According to r2SCAN+D3(BJ)-ATM+SOC, monoclinic C10H10Cl4N2Pt (C2/m, no. 12) has a calculated lowest direct bandgap of 0.733 eV.
At the PET-MAD-S 1.6 (machine-learned potential) level, tetragonal In3NaAs2Se2 (P-4m2, no. 115) shows a formation energy of -0.68 eV/atom.